Calculated properties

## monoclinic C16H10O6 (No. 14)
r2SCAN+rVV10 results
distance to the next valence band: 0.00 eV

## tetragonal Rb2TiMoN4 (No. 82)
r2SCAN meta-GGA results
distance to the next valence band: 0.00 eV

## monoclinic RaPd2S4 (No. 11)
r2SCAN meta-GGA results
distance to the next valence band: 0.14 eV

## tetragonal NaVN2 (No. 122)
r2SCAN meta-GGA results
distance to the next valence band: 0.00 eV

## orthorhombic K2Zn5P4 (No. 63)
r2SCAN meta-GGA results
distance to the next valence band: 0.00 eV

## tetragonal V4Co5As5 (No. 82)
r2SCAN meta-GGA results
distance to the next valence band: 0.00 eV

## orthorhombic RuSbP (No. 31)
r2SCAN meta-GGA results
distance to the next valence band: 0.69 eV

## monoclinic CaGeO2(OH)2 (No. 9)
r2SCAN meta-GGA results
distance to the next valence band: 0.16 eV

## trigonal AcCuAsH (No. 156)
r2SCAN meta-GGA results
distance to the next valence band: 0.00 eV

## monoclinic C9H17NO6 (No. 4)
r2SCAN+rVV10 results
distance to the next valence band: 0.00 eV

## Y2MoO3(SeO3)3 (P-1)
r2SCAN meta-GGA results
distance to the next valence band: 0.03 eV

## monoclinic Rb4Zr6CCl18 (No. 12)
r2SCAN+rVV10 results
distance to the next valence band: 0.00 eV